NiWO<sub>4</sub> (nickel tungstate) (P2/c, No. 13) / HSE06, on the structure from r2SCAN+U, of the electrons alone, at long wavelengths / n (HSE06): 2.223 / HSE06-calculated refractive-index anisotropy Δn: 0.129
LaGeS<sub>3</sub> (P2<sub>1</sub>/c, No. 14) / HSE06, on the structure from r2SCANh, of the electrons alone, at long wavelengths / n (HSE06): 2.445 / HSE06-calculated refractive-index anisotropy Δn: 0.045
inverse spinel NiFe2O4 (Imma) / HSE06, on the structure from r2SCAN+U, of the electrons alone, at long wavelengths / n (HSE06): 2.311 / HSE06-calculated refractive-index anisotropy Δn: 0.064; vs expt.: NiFe2O4 (trevorite, Fd-3m): refractive index 2.3 (at 589 nm)
olivine-type calcium orthogermanate / HSE06, on the structure from r2SCANh, of the electrons alone, at long wavelengths / n (HSE06): 1.691 / HSE06-calculated refractive-index anisotropy Δn: 0.046
Y3In2Ga3O12 (Ia-3d) / HSE06, on the structure from r2SCAN, of the electrons alone, at long wavelengths / n (HSE06): 1.920 / HSE06-calculated refractive-index anisotropy Δn: 0.000
Y<sub>2</sub>FeSbO<sub>7</sub> (Imma, No. 74) / HSE06, on the structure from r2SCAN+U, of the electrons alone, at long wavelengths / n (HSE06): 2.050 / HSE06-calculated refractive-index anisotropy Δn: 0.077
calcite lutetium borate (R-3c, No. 167) / HSE06, on the structure from r2SCANh, of the electrons alone, at long wavelengths / n (HSE06): 1.768 / HSE06-calculated refractive-index anisotropy Δn: 0.078
chalcopyrite BeSiAs2 (I-42d) / HSE06, on the structure from r2SCAN+rVV10, of the electrons alone, at long wavelengths / n (HSE06): 3.048 / HSE06-calculated refractive-index anisotropy Δn: 0.013